Calculations on PaNiC2 (P4/nmm) with r2SCAN yield an E_f of -0.34 eV/atom. With rev-vdW-DF2, we obtain for Ag1 Bi1 Te2 (P3m1) an E_f of -0.12 eV/atom. Calculations on Cu1 Os2 Ti4 V1 (P4/mmm) (no spin) with r2SCAN yield an E_f of -0.43 eV/atom. With r2SCAN, we obtain for Al1 Sc1 Si1 (Cmcm) an E_f of -0.61 eV/atom. With r2SCAN, we obtain for Pa2 Rh2 Sn1 (P4/mbm) an E_f of -0.85 eV/atom. Calculations on F6 H2 Na1 O6 P3 (C2/c) with PBE0 yield an E_f of -2.33 eV/atom. With r2SCAN, we obtain for Mo1 Ti3 (Fm-3m) an E_f of -0.01 eV/atom. Calculations on Al2 Ba2 Ga2 Sr1 (Immm) with r2SCAN yield an E_f of -0.39 eV/atom. Calculations on Li2NpAs2 (I4/mmm) with PBE yield an E_f of -0.60 eV/atom. Calculations on Ba2 O5 Pb1 Ti1 (P4mm) with r2SCANh yield an E_f of -2.72 eV/atom. With r2SCAN+D4, we obtain for Br5 Ir3 Se2 (P-1) an E_f of -0.35 eV/atom. With HSE06, we obtain for Na1 Sb1 Sn1 (P63mc) an E_f of -0.28 eV/atom.